Within MACE-MPA-0 (machine-learned potential), orthorhombic Mo₃AlGa₂Sb₃ (Fmm2, No. 42) is found to have a formation enthalpy of 0.00 eV/atom.
Mg2CdZnO4 (P-4m2) was studied in MACE-MPA-0 (machine-learned potential), where its formation enthalpy equals -2.05 eV/atom.
tetragonal TaPd (P4/nmm, No. 129) was studied in r2SCAN meta-GGA, where its formation enthalpy equals -0.38 eV/atom.
monoclinic Ag₂GaBSe₂S₂ (C2, No. 5) was studied in PET-OMAD-S (machine-learned potential), where its formation enthalpy equals -0.32 eV/atom.
Within HSE06 hybrid DFT, rhombohedral CoRh₃S₈ (R-3m, No. 166) (remark: doubtful: it includes the strain energy of another functional's geometry) is found to have a formation enthalpy of -0.29 eV/atom.
cubic YRhCuZn (F-43m, No. 216) was studied in HSE06 hybrid DFT, where its formation enthalpy equals -0.46 eV/atom.
Within DFT (PBEsol), monoclinic SrCu₂GeS₂Se₂ (C2, No. 5) is found to have a formation enthalpy of -0.74 eV/atom.
hexagonal Au₂Sb (P6₃/mmc, No. 194) was studied in HSE06 hybrid DFT (remark: doubtful: it includes the strain energy of another functional's geometry), where its formation enthalpy equals 0.06 eV/atom.
trigonal NaInHfF₆ (P312, No. 149) was studied in DFT-LDA (remark: doubtful: it includes the strain energy of another functional's geometry), where its formation enthalpy equals -3.22 eV/atom.
Within r2SCAN meta-GGA, Zn3InAlS6 (R3) is found to have a formation enthalpy of -1.00 eV/atom.
Within HSE06 hybrid DFT, tetragonal Hf₂IrAg (P4/mmm, No. 123) is found to have a formation enthalpy of -0.47 eV/atom.
K3RbSnGeAs4 (P1) was studied in HSE06 hybrid DFT, where its formation enthalpy equals -0.47 eV/atom.